Simulation summary

triclinic In₇GeV₈O₂₈ (P1)
functional: r²SCAN+U
max. atomic moment: 1.31 μ_B
spontaneous magnetization: 0.00 T
lowest energy among non-FM spin configurations, referenced to FM: -7 meV per magnetic atom

tetragonal Tl₂BeSiTe₄ (I-42m)
functional: r²SCAN
mass density: 6.56 g/cm3
E_hull (compound itself excluded from the hull): 19 meV atom⁻¹
energy of cohesion: 3.02 eV per atom

zincblende ZnSe (F-43m)
functional: HSE06+D3
heat of formation: -0.83 eV per atom
lab value: formation enthalpy = -163 kJ/mol, or -0.8447 eV/atom (298 K)

tetragonal ordered Ga₀.₇₅Al₀.₂₅P (I-42m)
functional: the study of doping limits (r²SCAN, against HSE06's band edges)
n-type pinning energy below the CBM: -0.32 eV
p-type Fermi-level pinning energy above the valence-band maximum: -0.39 eV
larger of the doping-limit offsets EC − E_lim(n) and E_lim(p) − EV: -0.32 eV

monoclinic Ti₈C₂N₃ (C2/m)
functional: r²SCAN
G-modulus: 111 GPa
Young's modulus of elasticity: 279 GPa

orthorhombic Sc₃RhO (Cmcm), helium interstitial defect (Heᵢ)
functional: r²SCAN
remark: in a cell of 20 atoms
single-atom helium binding energy in the host: -2.14 eV
volume change on inserting one He atom: 3.3 Å³

monoclinic GePN₃ (P2₁)
functional: DD-r²SCANH with spin-orbit coupling
smallest vertical gap relative to the band gap Eg, both from DD-r2SCANH: 0.08 eV

triclinic Ag₂HgSnTe₂S₂ (P1), (10-1) slab
functional: r²SCAN+rVV10
surface energy: 0.40 J m⁻²